DFT results

crystal & system & theory & remark & result \\
\hline
ZnO (wurtzite), Ca content 25% of cation sites & (0001) film at +3% biaxial strain, one quasi-random Zn36Ca12O48 cell & PBEsol & not checked against measurements & electromechanical coupling kt² 24.5 % \\
P-4m2 phase of InAlP₂ in which silicon substitutes for 12.5% of the indium atoms (1.4×10²¹ dopants per cm³) & ordered alloy, periodic array of neutral dopants, at the undoped r2SCAN lattice, no spin-orbit coupling & LAK on r²SCAN geometries & not checked against measurements & Fermi level above the conduction band edge (undoped host with as many electrons in rigid bands) 0.358 eV; density of states at the Fermi level (undoped host with as many electrons in rigid bands) 7.4e+21 per eV per cm³ \\
alpha-Al₂O₃ & carbon replacing aluminum adjacent to hafnium replacing aluminum, in its lowest form at each charge & HSE06 & not checked against measurements & change in formation energy at a hydrostatic volume change of -1.5% (charge +2, Fermi level at the valence band top) 320 meV; change in formation energy at a hydrostatic volume change of +1.5% (charge +2, Fermi level at the valence band top) -319 meV; change in formation energy at -2% biaxial strain in the (001) plane (charge +2, Fermi level at the valence band top) 619 meV; change in formation energy at +2% biaxial strain in the (001) plane (charge +2, Fermi level at the valence band top) -221 meV; change in formation energy at -1% strain under uniaxial stress along [100] (charge +2, Fermi level at the valence band top) 110 meV; change in formation energy at +1% strain under uniaxial stress along [100] (charge +2, Fermi level at the valence band top) -36 meV \\
an As dangling bond (backed by one Al, one Ga and one In) with added NH2 near the interface of Al2O3 on As-terminated In0.5Ga0.5As(001) & 1.1 Å into the In0.5Ga0.5As from interface 1, the upper As-terminated (001) face of In0.5Ga0.5As against Al2O3 & HISS & one site in one model; the site was built around H, so may be tight; a lower structure may be missing; the passivant also bonds to other atoms; not checked against measurements & passivation reaction energy (negative if exothermic) exchanging atoms with N2 molecules and H2 molecules (Fermi level at mid-gap of In0.5Ga0.5As) -1.23 eV; passivation reaction energy (negative if exothermic) from NH3, releasing 1/2 H2 (Fermi level at mid-gap of In0.5Ga0.5As) 0.00 eV \\
otherwise H-covered Si(111) & reaction F* + H* → HF(g) (recombinative desorption) at two neighbouring top atoms (Ge-F and Ge-H), 1.15 nm² cell & rev-vdW-DF2//r²SCAN+rVV10 & not checked against measurements; a state with two lone dangling bonds may have a lower, spin-polarized form & reaction energy (to the separated products) 2.02 eV; reaction energy (to the adsorbed products, before desorption) 1.46 eV; desorption energy of the gaseous product 0.56 eV \\
SiH₃Cl* → SiH₂Cl* + H* on Cl-precovered, Si-terminated Mo₃Si(110) (8.9 Cl/nm²) & 1.35 nm² cell & RPBE//rev-vdW-DF2 & the saddle has no imaginary mode on a rigid slab; the layer rearranges into a higher form than its reference, and a lower one may exist; DFT didn't follow the whole path & activation barrier from the adsorbed reactant 2.06 eV; reverse activation barrier from the separately adsorbed products 0.40 eV; energy of the transition state relative to the gas-phase reactant 2.14 eV \\
a-In–Ga–Zn–O with cation ratio In:Ga:Zn = 4:1:1 & O atom (bonded to 3 In; 3.54 Å from the defect) at an O vacancy holding two H (charge 0; as two H on metals; the missing O was bonded to 4 In; nearest metals In at 2.1 Å, In at 2.2 Å, In at 2.3 Å, In at 2.4 Å and Ga at 3.2 Å) & r2SCAN & such values missed their lab check; a learned potential made the glass & quadrupole coupling C_Q of ¹⁷O 4.60 MHz; field-gradient asymmetry η 0.28 \\
GaN & boron replacing gallium adjacent to indium replacing gallium, in its lowest form at each charge & DD-r²SCAN & not checked against measurements & relaxation volume (charge +1, Fermi level at the valence band top) 1.1 Å³; relaxation volume (charge +1, Fermi level at the conduction band bottom) 7.1 Å³; slope of the formation energy with tensile biaxial strain in the (001) plane (charge +1, Fermi level at the valence band top) 66 meV/%; slope of the formation energy with tensile strain under uniaxial stress along [100] (charge +1, Fermi level at the valence band top, minimum over orientations) 6 meV/%; slope of the formation energy with tensile strain under uniaxial stress along [100] (charge +1, Fermi level at the valence band top, maximum over orientations) 31 meV/% \\